Calculated properties

crystal & case & method & remark & ⁹⁵Mo principal hyperfine coupling constant of smallest magnitude [MHz] & middle-magnitude principal component of the molybdenum-95 hyperfine interaction [MHz] & largest-magnitude principal value of the ⁹⁵Mo hyperfine tensor [MHz] & core spin-polarisation contribution to A_iso(⁹⁵Mo) [MHz] \\
\hline
c-In2O3 & Mo(In)–Ga(In) pair, charge +1, spin 1, on the In site with 6 O at a mean 2.18 Å and the In site with 6 O at a mean 2.19 Å, about C1 symmetry, nucleus: Mo with 6 O at 2.00 to 2.17 Å, part of the defect and with the most spin & HSE06 & transition-metal guests' couplings missed their lab check; the orbital term is left out, and may be large & 63.6 & 88.5 & 100 & 18.0 \\